Computed values

Crystal & Symmetry & Case & Functional & κ$_{L}$ [W/mK] & Lattice thermal conductivity κ$_{l}$ in the absence of isotopic disorder [W/mK] & Phonon thermal conductivity κ$_{ph}$ in grains of size 100 nm [W/mK] & Phonon thermal diffusivity D$_{ph}$ [mm²/s] & C$_{V}$ per unit volume [MJ/(m³ K)] & Heat-capacity-weighted relative anharmonic linewidth (% of phonon frequency) \\
\hline
monoclinic Ca$_{6}$S$_{5}$ & C2/m & at 300 kelvin & r2SCAN+rVV10 & 12 & 12 & 7.2 & 7.5 & 1.55 & 0.62 \\